At the r²SCAN+rVV10 level, the band of the O-H stretch of weakly hydrogen-bonded OH bonded to Ga (one mode per cell) at the reacting site before the step O-H* + O-SiH2(NHtBu)* → (O)2SiH2* + tBuNH2 (earlier: SiH2(NHtBu)2 binds at O-H and loses NHtBu as tBuNH2) on amorphous InGaZnO4 with 6.9 OH per nm² (1.2 nm² cell) (remark: one small patch, and a learned potential made the glass) shows an average length of the bonds undergoing the stretching vibration of 0.961 Å, an axial component of the bond's Cartesian interatomic force constant of 50.0 eV/Å² and a H···C hydrogen-bond length of 2.43 Å.

According to rev-vdW-DF2, the band of the O-H stretch of OH bonded to Hf and Si (one mode per cell) at the reacting site before the step O-Hf(OMe)3* → O-HfH(OMe)2* + H2C=O (earlier: Hf(OMe)4 monomer binds at O-H and loses OMe as MeOH) on hydroxylated (101) face of α-cristobalite SiO2 with 4.9 OH nm⁻² present as single silanols (cell covering 1.6 square nanometres) has an average length of the bonds undergoing the stretching vibration of 0.980 Å.

According to rev-vdW-DF2, the band of the Si-N stretch of NH2 bonded to Si (mixed with the antisymmetric Si-N stretch of NH bonded to two Si; 4 modes per cell) at the reacting site before the step N-H* + Hf(NMe2)4 → N-Hf(NMe2)3* + HNMe2 on (10-10) surface of β-Si3N4 bearing 4.5 NH2 and 4.5 NH per square nanometer (cell covering 1.3 square nanometres) has an average length of the bonds undergoing the stretching vibration of 1.742 Å.

According to PBEsol, the band of the symmetric Si-C stretch of CH3 bonded to Si (one mode per cell) at the reacting site before the step O-SiMe3* + ZnEt2 → O-ZnEt* + SiMe3Et (earlier: SiMe3(NMe2) binds at O-H and loses NMe2 as HNMe2) on hydroxyl-covered (0001) face of alpha-Al2O3 with 15.3 bridged OH groups/nm² (cell covering 1.4 square nanometres) has an average length of the bonds undergoing the stretching vibration of 1.887 Å.

At the rev-vdW-DF2 level, the band of the C-H stretch of CH bonded to two C and Ir (the higher in wavenumber of 2 such; 4 modes per cell) at the reacting site after the step RuCp2 → Ru(C5H5)* + C5H5* on Ir(111), with a quarter layer of O in fcc hollows (2×2) (1.0 nm² cell) (remark: the product may have lower forms) shows an average length of the bonds undergoing the stretching vibration of 1.091 Å.

At the rev-vdW-DF2 level, the band of the Ge-Si stretch of SiH2 bonded to Cl and Ge (one mode per cell) at the reacting site after the step SiH2Cl2(g) → SiH2Cl* + Cl* (at two bonded surface atoms (bare Ge and bare Ge)) on otherwise H-covered Si(110) (1.3 nm² cell) (remark: the product may have lower forms) shows an average length of the bonds undergoing the stretching vibration of 2.408 Å.

According to r²SCAN+rVV10, the band of the Mo-O stretch of O bonded to Co and Mo (one mode per cell) at the reacting site after the step MoO2Cl2 → MoO2Cl* + Cl* on bare Co(0001) (0.8 nm² cell) (remark: the product may have lower forms) has an average length of the bonds undergoing the stretching vibration of 1.750 Å and an axial component of the bond's Cartesian interatomic force constant of 32.7 eV/Å².

According to r²SCAN+rVV10, the band of the C-H stretch of CH3 bonded to N (the lower in wavenumber of 2 such; one mode per cell) at the reacting site after the step Hf(NEtMe)4 → Hf(NEtMe)3* + NEtMe* on bare buckled-dimer Ge(100)-p(2×2) surface (cell covering 1.3 square nanometres) (remark: the product may have lower forms) has an average length of the bonds undergoing the stretching vibration of 1.105 Å and an axial component of the bond's Cartesian interatomic force constant of 26.1 eV/Å².

At the r²SCAN+rVV10 level, the band of the antisymmetric C-H stretch of CH3 bonded to Ru and Si (2 modes per cell) at the reacting site before the step SiMe3* → SiMe2* + Me* (earlier: SiMe3(NMe2) dissociates at its bond to NMe2) on uncovered (0001) face of ruthenium (cell covering 1.0 square nanometres) shows an average length of the bonds undergoing the stretching vibration of 1.094 Å and an axial component of the bond's Cartesian interatomic force constant of 30.2 eV/Å².

According to rev-vdW-DF2, the band of the Hf-O stretch of O bonded to Hf and three La (mixed with the La-O stretch of O bonded to Hf and three La; Hf-O stretch of O bonded to Hf and two La; one mode per cell) at the reacting site after the step HfCl4 → HfCl3* + Cl* on bare hexagonal La2O3(0001) (cell covering 1.2 square nanometres) (remark: other bonds also changed, which the equation doesn't show; the product may have lower forms) has an average length of the bonds undergoing the stretching vibration of 2.012 Å.